ErP3O9 (Cc)
functional: r2SCAN shifted to the HSE06 gap
remark: 4f levels left out
direct absorption edge (α = 1 μm⁻¹): 8.67 eV
calculated onset energy in excess of the band gap Eg: 1.01 eV
direct absorption edge (α = 10 μm⁻¹): 9.04 eV
optical absorption coefficient for vertical transitions at a wavelength of 589 nm: 0.00 per μm
ideal PCE at 0.5 μm absorber thickness (direct transitions only): 0.0 %